First-principles data

orthorhombic Pca2_1 ZrO$_2$:Sr (3.12% of cation sites) with compensating vacancies on 1.56% and additional uncompensated vacancies on 3.12% of the O sites, fully relaxed, one Zr$_{31}$SrO$_{61}$ special quasirandom structure (SQS), single-domain, x_1 along the long axis and x_3 along P, with P referenced to fluorite by HSE06 hybrid DFT (remark: not checked against measurements) -> d33 piezoelectric coefficient -2.3 pm/V, d31 piezoelectric coefficient -2.6 pm/V, d32 piezoelectric coefficient -2.5 pm/V, d15 piezoelectric coefficient -3.3 pm/V, d24 piezoelectric coefficient 7.2 pm/V, d$_{33}$,f of a substrate-clamped film along the c axis -3.88 pm/V
polar orthorhombic (Pca21) HfO2 with N on 1.56% of the anion sites and H on 1.56% of the anion sites, stress-free, Hf32O62NH cell, single domain, axis 1 the long one and 3 along the polarization as counted from fluorite by DFT (PBEsol) (remark: not checked against measurements) -> d33 piezoelectric coefficient -1.5 pm/V, d31 piezoelectric coefficient -2.4 pm/V, d32 piezoelectric coefficient -2.0 pm/V, d15 piezoelectric coefficient -2.3 pm/V, d24 piezoelectric coefficient 7.2 pm/V, d$_{33}$,f of a substrate-clamped film along the c axis -2.95 pm/V
polar orthorhombic (Pca21) ZrO2 with Ge on 6.25% of the cation sites and Ti on 6.25% of the cation sites, stress-free, one quasi-random Zr28Ge2Ti2O64 cell, single domain, axis 1 the long one and 3 along the polarization as counted from fluorite by DFT (PBEsol) (remark: not checked against measurements; uncertain, as one strain is very soft) -> d33 piezoelectric coefficient -3.9 pm/V, d31 piezoelectric coefficient -17.1 pm/V, d32 piezoelectric coefficient -5.0 pm/V, d15 piezoelectric coefficient -10.9 pm/V, d24 piezoelectric coefficient 13.1 pm/V
Zr-doped wurtzite ZnO with Zr on 2.08% of cation sites and charge-compensating vacancies on 2.08% of cation sites, fully relaxed, single Zn$_{46}$ZrO$_{48}$ SQS, single domain by r²SCAN+rVV10 (remark: this method missed its lab check) -> d33 piezoelectric coefficient 14.9 pm/V, d31 piezoelectric coefficient -6.9 pm/V, d15 piezoelectric coefficient -13.4 pm/V, d$_{33}$,f of a substrate-clamped film along the c axis 7.30 pm/V
wurtzite-type GaN containing 8.33 at.% substitutional phosphorus on an anion basis, σ = 0, Ga$_{48}$P$_4$N$_{44}$ supercell, monodomain by DFT-LDA (remark: the same calculation in r2SCAN+rVV10 missed its lab check) -> d33 piezoelectric coefficient 2.6 pm/V, d31 piezoelectric coefficient -1.4 pm/V, d15 piezoelectric coefficient -3.1 pm/V, d$_{33}$,f of a substrate-clamped film along the c axis 1.97 pm/V
polar Pca2₁ ZrO$_2$ with cation-site fractions of 3.12% Si and 3.12% Sn, fully relaxed, one Zr$_{30}$SiSnO$_{64}$ special quasirandom structure (SQS), single-domain, x_1 along the long axis and x_3 along P, with P referenced to fluorite by DFT-LDA (remark: not checked against measurements) -> d33 piezoelectric coefficient -3.7 pm/V, d31 piezoelectric coefficient -3.2 pm/V, d32 piezoelectric coefficient -3.1 pm/V, d15 piezoelectric coefficient -4.1 pm/V, d24 piezoelectric coefficient 11.6 pm/V, d$_{33}$,f of a substrate-clamped film along the c axis -5.65 pm/V
polar Pca2₁ Hf$_{0.5}$Zr$_{0.5}$O$_2$ with cation-site fractions of 6.25% Sr and 12.5% Ta, fully relaxed, one Hf$_{13}$Zr$_{13}$Ta$_4$Sr$_2$O$_{64}$ special quasirandom structure (SQS), single-domain, x_1 along the long axis and x_3 along P, with P referenced to fluorite by HSE06 hybrid DFT (remark: not checked against measurements) -> d33 piezoelectric coefficient -0.8 pm/V, d31 piezoelectric coefficient -8.9 pm/V, d32 piezoelectric coefficient -2.5 pm/V, d15 piezoelectric coefficient -5.4 pm/V, d24 piezoelectric coefficient 9.4 pm/V, d$_{33}$,f of a substrate-clamped film along the c axis -3.47 pm/V
polar Pca2₁ ZrO$_2$ with cation-site fractions of 6.25% Sc and 3.12% W, fully relaxed, one Zr$_{29}$Sc$_2$WO$_{64}$ special quasirandom structure (SQS), single-domain, x_1 along the long axis and x_3 along P, with P referenced to fluorite by HSE06 hybrid DFT (remark: not checked against measurements) -> d33 piezoelectric coefficient -2.1 pm/V, d31 piezoelectric coefficient -7.2 pm/V, d32 piezoelectric coefficient -2.5 pm/V, d15 piezoelectric coefficient -5.5 pm/V, d24 piezoelectric coefficient 6.7 pm/V, d$_{33}$,f of a substrate-clamped film along the c axis -4.37 pm/V